When an atomically thin sheet of C3NH5Br [P-1, no. 2] (1-layer) is calculated with HSE06+D3 (remark: doubtful), the effective mass of electrons is 2.04 mₑ. We ran GGA-PBEsol on YScTa2Ir4Sb3P [Pm, no. 6] and found that its effective mass of electrons is 0.63 mₑ. When Cs2Mg2Zn6As3P3 [C2, no. 5] is calculated with DFT-LDA, the effective mass of electrons is 0.21 mₑ. We ran HSE06 hybrid DFT on Al3GaPAs2Sb [P1] and found that its effective mass of electrons is 0.22 mₑ. We ran TASK on the lanthanum tantalum niobium oxide La2TaNbO8 [Cm, no. 8] and found that its effective mass of electrons is 1.19 mₑ. When Hg2GeSiP4 [I-4, no. 82] is calculated with r2SCAN meta-GGA, the effective mass of electrons is 0.09 mₑ. When CuI2Br [P21/m] is calculated with PBEsol+D3, the effective mass of electrons is 1.65 mₑ. We ran GGA-PBEsol on SnSO5 [C2/c, no. 15] and found that its effective mass of electrons is 0.64 mₑ. When NaLi2Ca6N3Se3 [C2/m, no. 12] is calculated with AK13, the effective mass of electrons is 0.61 mₑ. We ran r2SCAN meta-GGA on BaCa3Au2O4Cl2 [Pm, no. 6] (remark: doubtful) and found that its effective mass of electrons is 0.64 mₑ. We ran DFT-LDA on Ag4Cd2SiGeS8 [Pm] and found that its effective mass of electrons is 0.16 mₑ. When ordered Sn0.75Si0.25O2 [P3m1, no. 156] is calculated with r2SCAN meta-GGA, the effective mass of electrons is 0.40 mₑ.